{"compound": "C vacancy near the interface of SiO2 on 4H-SiC(11-20)", "system": "at a depth of 5.3 Å in the 4H-SiC from interface 2, site bound to 4 Si", "method": "DFT-HSE06", "remark": "one site in one model; this method missed its lab check", "transition level above valence band of 4H-SiC (+2/+1) [eV]": 1.55, "transition level below conduction band of 4H-SiC (+2/+1) [eV]": 1.59, "transition level above valence band of amorphous SiO2 (+2/+1) [eV]": 3.67, "transition level below conduction band of amorphous SiO2 (+2/+1) [eV]": 3.80, "transition level above valence band of 4H-SiC (+1/0) [eV]": 1.59, "transition level below conduction band of 4H-SiC (+1/0) [eV]": 1.54}
{"compound": "polar orthorhombic HfO2 (space group Pca2_1) with 3.12% of the cations replaced by La and 3.12% by Nb", "system": "stress-free, Hf30LaNbO64 SQS supercell, one configuration", "method": "DFT-r2SCAN", "remark": "not checked against measurements", "mean optical permittivity": 4.76}
{"compound": "clean NiSi(010) (Pnma setting, b the shortest axis)", "system": "N atom (bonded to H and 2 C, and to Si of the surface) of intact adsorbed HNMe2, surface concentration Γ = 0.89 nm⁻²", "method": "r²SCAN ΔSCF on r²SCAN+rVV10 geometries", "remark": "not checked against measurements; the thin slab distorts; the surface is metastable, as it has a lower form", "core-level N 1s binding-energy shift (relative to N bonded to H and 2 C in gaseous HNMe2, after adding the adsorbate-free surface's work function) [eV]": 0.90, "initial-state part of the N 1s shift (relative to N bonded to H and 2 C in gaseous HNMe2, after adding the adsorbate-free surface's work function) [eV]": 3.88, "final-state (screening) part of the N 1s shift (relative to N bonded to H and 2 C in gaseous HNMe2, after adding the adsorbate-free surface's work function) [eV]": -2.98}
{"compound": "3C-SiC (F-43m) with Ga on 0.926% of the C sites (4.5×10²⁰ cm⁻³)", "system": "periodic array of neutral dopants, at the undoped r2SCAN lattice, no spin-orbit coupling", "method": "DFT-r2SCAN", "remark": "not checked against measurements", "dopant scattering potential for holes (rms matrix element times cell volume, between states 0.48 Å⁻¹ apart and 0.05 eV from the band edge) [eV Å³]": 91}
{"compound": "interstitial H near the interface of h-BN on monolayer MoS2", "system": "3.6 Å into the h-BN from interface 2, bonded to 1 N at charge +1, bonded to 2 B at charge -1", "method": "HSE06+D3(BJ)", "remark": "one site in one model; one charge is only metastable; includes a wider rearrangement of the stack; not converged with the cell's size; this method missed its lab check", "transition level above valence band of h-BN (+1/-1) [eV]": 2.96, "transition level below conduction band of h-BN (+1/-1) [eV]": 2.56}
{"compound": "otherwise H-covered Ge(110)", "system": "reaction SiH2Cl* + H* → SiH2* + HCl(g) (elimination from an adsorbed fragment; the group's Cl leaves with the other site's H) at two bonded surface atoms (Ge-SiH2Cl and Ge-H), 1.36 nm² cell", "method": "rev-vdW-DF2//r²SCAN+rVV10", "remark": "not checked against measurements", "activation barrier [eV]": 1.86}
{"compound": "bare (0001)-oriented ruthenium surface", "system": "C atom (bonded to 3 H and C) of intact adsorbed BuNH2, surface concentration Γ = 0.99 nm⁻²", "method": "r²SCAN ΔSCF on r²SCAN+rVV10 geometries", "remark": "its lab check passed, but had no case like this", "core-level C 1s binding energy (from the Fermi level, calibrated to one measured line) [eV]": 284.57}
{"compound": "CuAu-ordered GaAlAs2", "space_group": "P-4m2", "system": "W on Al's site, an ordered alloy", "method": "r²SCAN with HSE06 band edges", "highest stable charge [e]": 1, "lowest stable charge [e]": -1}
{"compound": "Mo(CH2CHCHCH2)3(g) + 24 N2O(g) → Mo(s) + 12 CO2(g) + 9 H2(g) + 24 N2(g)", "method": "RPBE//rev-vdW-DF2", "remark": "this method missed its lab check, putting depositions too far uphill", "electronic reaction energy [eV]": -57.79, "reaction free energy with each gas at 1 bar (200 °C) [eV]": -73.75, "reaction free energy with each gas at 1 bar (300 °C) [eV]": -76.53, "reaction free energy with each gas at 1 bar (400 °C) [eV]": -79.38}
{"compound": "the intermediate in the aqueous cleavage of the Si-O bond of Si(CH2NH2)(OH)2-OSiH3 (a cluster model of a low-k film or a silane's monolayer) by OH⁻", "system": "3 further explicit waters, etchant at 1 mol/L, associative path; at this point: adduct", "method": "B3LYP-D4/C-PCM", "Si-O distance (bond to the leaving group) [Å]": 1.783}
{"compound": "reaction TiF* → Ti* + F* on Si-terminated C54-TiSi2(111) precovered with 8.8 Si per nm²", "system": "periodic surface cell of 1.36 square nanometres", "method": "RPBE//rev-vdW-DF2", "remark": "this method puts whole depositions too far uphill", "reaction energy (each species adsorbed separately) [eV]": 0.75}
{"compound": "oxygen vacancy near the a-HfO2/a-SiO2 interface", "system": "0.8 Å into the amorphous SiO2 from interface 1, total charge +2, reaction: H in the O vacancy + H on a nearby anion → the vacancy + H2", "method": "DFT-HSE06", "remark": "one path at one site in one model; an end point may not be fully relaxed; may include a change elsewhere in the stack; the path dips below its start; the reactants have a lower arrangement; the products have a lower arrangement; not checked against measurements", "reaction energy (final less initial state) [eV]": -0.71}